First-principles data

a free-standing (100) film of 6 cation layers cut from polar orthorhombic (Pca21) Hf0.5Zr0.5O2, polar axis c, Hf and Zr in alternate planes, 1×2 cell, bare, doped with 1 N for O and 1 F for O per 51 Å² cell, dopants in the outermost cation layer at the face with the lower vacuum level before doping
functional: r2SCAN+rVV10
remark: this method missed its lab check; the doped film is only metastable; the doped film is only metastable with the dopants in the middle
segregation energy (mid-slab reference, negative values favourable): -0.832 eV per N